Computed values

Y4AgSe3 [No. 65] | r2SCAN (remark: metallic, and in good metals electrons carry most of the heat) | B/G 2.24 | longitudinal sound velocity vL 4.45 km/s | shear wave velocity 2.36 km/s | mean sound speed 2.63 km/s | θD 270 K | minimum lattice thermal conductivity 0.60 W/(m·K)
C2H8CaO6P2 [No. 15] | r2SCAN+rVV10 | B/G 1.64 | longitudinal sound velocity vL 4.34 km/s | shear wave velocity 2.51 km/s | mean sound speed 2.79 km/s | θD 386 K | minimum lattice thermal conductivity 1.1 W/(m·K)
Ti6NiIn2 [P-62m] | r2SCAN (remark: metallic, and in good metals electrons carry most of the heat) | B/G 2.08 | longitudinal sound velocity vL 5.51 km/s | shear wave velocity 2.98 km/s | mean sound speed 3.32 km/s | θD 379 K | minimum lattice thermal conductivity 0.94 W/(m·K)
La6SnSb2Te3 [No. 12] | r2SCAN+rVV10 (remark: metallic, and in good metals electrons carry most of the heat) | B/G 1.81 | longitudinal sound velocity vL 3.95 km/s | shear wave velocity 2.23 km/s | mean sound speed 2.48 km/s | θD 226 K | minimum lattice thermal conductivity 0.44 W/(m·K)
Ti4Mn3Ru [Pmmm] | r2SCAN (remark: metallic, and in good metals electrons carry most of the heat) | B/G 1.46 | longitudinal sound velocity vL 5.54 km/s | shear wave velocity 3.31 km/s | mean sound speed 3.66 km/s | θD 453 K | minimum lattice thermal conductivity 1.2 W/(m·K)
YTaCo [No. 129] | r2SCAN (remark: metallic, and in good metals electrons carry most of the heat) | B/G 2.57 | longitudinal sound velocity vL 4.36 km/s | shear wave velocity 2.21 km/s | mean sound speed 2.48 km/s | θD 272 K | minimum lattice thermal conductivity 0.67 W/(m·K)
Sc4CoRu2Ga [No. 166] | r2SCAN (remark: metallic, and in good metals electrons carry most of the heat) | B/G 2.52 | longitudinal sound velocity vL 5.37 km/s | shear wave velocity 2.74 km/s | mean sound speed 3.07 km/s | θD 357 K | minimum lattice thermal conductivity 0.92 W/(m·K)
TaCu4Zn5 [No. 123] | r2SCAN (remark: metallic, and in good metals electrons carry most of the heat) | B/G 2.35 | longitudinal sound velocity vL 4.82 km/s | shear wave velocity 2.51 km/s | mean sound speed 2.81 km/s | θD 355 K | minimum lattice thermal conductivity 0.99 W/(m·K)
Ca(N3)2 [Fddd] | r2SCAN | B/G 1.99 | longitudinal sound velocity vL 6.21 km/s | shear wave velocity 3.41 km/s | mean sound speed 3.80 km/s | θD 479 K | minimum lattice thermal conductivity 1.3 W/(m·K)
Fe2TiO5 [No. 15] | r2SCAN+U | B/G 2.31 | longitudinal sound velocity vL 8.26 km/s | shear wave velocity 4.33 km/s | mean sound speed 4.84 km/s | θD 658 K | minimum lattice thermal conductivity 2.0 W/(m·K)
CoVS3 [No. 11] | r2SCAN+rVV10 | B/G 1.39 | longitudinal sound velocity vL 5.99 km/s | shear wave velocity 3.63 km/s | mean sound speed 4.01 km/s | θD 480 K | minimum lattice thermal conductivity 1.2 W/(m·K)
AuIrSe2 [R-3m] | r2SCAN | B/G 3.43 | longitudinal sound velocity vL 3.80 km/s | shear wave velocity 1.74 km/s | mean sound speed 1.96 km/s | θD 208 K | minimum lattice thermal conductivity 0.51 W/(m·K)
V5Se4S4 [C2/m] | r2SCAN | B/G 1.46 | longitudinal sound velocity vL 5.33 km/s | shear wave velocity 3.19 km/s | mean sound speed 3.53 km/s | θD 395 K | minimum lattice thermal conductivity 0.92 W/(m·K)
MgSeO4 [Pnma] | r2SCAN | B/G 1.53 | longitudinal sound velocity vL 5.74 km/s | shear wave velocity 3.39 km/s | mean sound speed 3.76 km/s | θD 483 K | minimum lattice thermal conductivity 1.3 W/(m·K)
AgCuZrSe3 [No. 11] | r2SCAN | B/G 3.58 | longitudinal sound velocity vL 3.02 km/s | shear wave velocity 1.36 km/s | mean sound speed 1.54 km/s | θD 164 K | minimum lattice thermal conductivity 0.41 W/(m·K)
Ba2Ni9B6 [No. 167] | r2SCAN (remark: metallic, and in good metals electrons carry most of the heat) | B/G 2.98 | longitudinal sound velocity vL 5.63 km/s | shear wave velocity 2.71 km/s | mean sound speed 3.04 km/s | θD 394 K | minimum lattice thermal conductivity 1.2 W/(m·K)
BaAgAl2 [No. 63] | r2SCAN (remark: metallic, and in good metals electrons carry most of the heat) | B/G 1.91 | longitudinal sound velocity vL 4.04 km/s | shear wave velocity 2.25 km/s | mean sound speed 2.50 km/s | θD 251 K | minimum lattice thermal conductivity 0.54 W/(m·K)
TaMo3Fe8 [P3m1] | r2SCAN (remark: metallic, and in good metals electrons carry most of the heat) | B/G 1.84 | longitudinal sound velocity vL 6.06 km/s | shear wave velocity 3.40 km/s | mean sound speed 3.79 km/s | θD 477 K | minimum lattice thermal conductivity 1.3 W/(m·K)
Ca3CoC4 [No. 12] | r2SCAN (remark: metallic, and in good metals electrons carry most of the heat) | B/G 2.33 | longitudinal sound velocity vL 6.17 km/s | shear wave velocity 3.23 km/s | mean sound speed 3.61 km/s | θD 434 K | minimum lattice thermal conductivity 1.1 W/(m·K)
Ba6IrAg [P-31c] | r2SCAN (remark: metallic, and in good metals electrons carry most of the heat) | B/G 1.94 | longitudinal sound velocity vL 2.09 km/s | shear wave velocity 1.16 km/s | mean sound speed 1.29 km/s | θD 103 K | minimum lattice thermal conductivity 0.18 W/(m·K)
ScRhIrGa [No. 216] | r2SCAN (remark: metallic, and in good metals electrons carry most of the heat) | B/G 2.06 | longitudinal sound velocity vL 5.32 km/s | shear wave velocity 2.89 km/s | mean sound speed 3.22 km/s | θD 390 K | minimum lattice thermal conductivity 1.0 W/(m·K)
MgGa12Al6 [No. 148] | r2SCAN (remark: metallic, and in good metals electrons carry most of the heat) | B/G 7.61 | longitudinal sound velocity vL 3.85 km/s | shear wave velocity 1.29 km/s | mean sound speed 1.46 km/s | θD 169 K | minimum lattice thermal conductivity 0.54 W/(m·K)
Ca6FeN5 [No. 193] | r2SCAN | B/G 2.16 | longitudinal sound velocity vL 6.70 km/s | shear wave velocity 3.58 km/s | mean sound speed 4.00 km/s | θD 464 K | minimum lattice thermal conductivity 1.2 W/(m·K)
MoO3 [No. 7] | r2SCAN+rVV10 | B/G 1.27 | longitudinal sound velocity vL 4.30 km/s | shear wave velocity 2.67 km/s | mean sound speed 2.94 km/s | θD 373 K | minimum lattice thermal conductivity 0.97 W/(m·K) [measured: MoO3 (Pnma): Debye temperature = 340 K (calorimetric, specific heat)]
HfZr12Zn3 [No. 123] | r2SCAN (remark: metallic, and in good metals electrons carry most of the heat) | B/G 2.09 | longitudinal sound velocity vL 4.66 km/s | shear wave velocity 2.52 km/s | mean sound speed 2.81 km/s | θD 302 K | minimum lattice thermal conductivity 0.70 W/(m·K)
Ca3Ag [Cmcm] | r2SCAN (remark: metallic, and in good metals electrons carry most of the heat) | B/G 2.80 | longitudinal sound velocity vL 3.57 km/s | shear wave velocity 1.76 km/s | mean sound speed 1.97 km/s | θD 181 K | minimum lattice thermal conductivity 0.37 W/(m·K)
La8CuAl2 [No. 12] | r2SCAN (remark: metallic, and in good metals electrons carry most of the heat) | B/G 2.45 | longitudinal sound velocity vL 3.05 km/s | shear wave velocity 1.57 km/s | mean sound speed 1.76 km/s | θD 167 K | minimum lattice thermal conductivity 0.35 W/(m·K)
Ca2Zn5In [No. 63] | r2SCAN (remark: metallic, and in good metals electrons carry most of the heat) | B/G 2.09 | longitudinal sound velocity vL 4.15 km/s | shear wave velocity 2.25 km/s | mean sound speed 2.51 km/s | θD 273 K | minimum lattice thermal conductivity 0.64 W/(m·K)
La2Ni6Al [No. 164] | r2SCAN (remark: metallic, and in good metals electrons carry most of the heat) | B/G 2.66 | longitudinal sound velocity vL 4.60 km/s | shear wave velocity 2.30 km/s | mean sound speed 2.58 km/s | θD 307 K | minimum lattice thermal conductivity 0.82 W/(m·K)
La3Mo4O16F [P-1] | r2SCAN | B/G 2.40 | longitudinal sound velocity vL 4.56 km/s | shear wave velocity 2.36 km/s | mean sound speed 2.64 km/s | θD 316 K | minimum lattice thermal conductivity 0.83 W/(m·K)
CaMgO2 [No. 59] | r2SCAN | B/G 1.46 | longitudinal sound velocity vL 8.66 km/s | shear wave velocity 5.18 km/s | mean sound speed 5.73 km/s | θD 754 K | minimum lattice thermal conductivity 2.1 W/(m·K)
Ti2IrPdGa2 [No. 187] | r2SCAN (remark: metallic, and in good metals electrons carry most of the heat) | B/G 3.28 | longitudinal sound velocity vL 4.74 km/s | shear wave velocity 2.21 km/s | mean sound speed 2.48 km/s | θD 300 K | minimum lattice thermal conductivity 0.84 W/(m·K)